DFT (PBEsol) predicts that the (100) face of RuTi2B2 [P4/mbm] (film thickness 8.7 Å) has a WF of 3.90 eV. HISS gives the (110) face of Sn3ZnMg4 [P4/mmm] (film thickness 4.5 Å) a WF of 3.94 eV. hybrid DFT (HSE06) gives the (100) face of IrMnBaAs2 [I-4m2] (film thickness 7.9 Å) (remark: not the ground state; doubtful) a WF of 3.19 eV. GAM gives the (101) face of ZnTiZr4 [P4/mmm] (film thickness 6.0 Å) a WF of 3.34 eV. HISS gives the (010) face of GaCuV2 [P2_1/m] (film thickness 9.4 Å) a WF of 3.81 eV. hybrid DFT (HSE06) predicts that the (100) surface of Sr2CuO2ClI [I4mm] (7.9 Å film) has a WF of 4.47 eV. DFT (PBEsol) predicts that the (110) face of NiO2F [C222_1] (film thickness 4.0 Å) has a WF of 6.06 eV. r2SCAN+SOC predicts that the (100) face of Al3Sc2Ge2 [C2/m] (film thickness 14.4 Å) has a WF of 4.02 eV.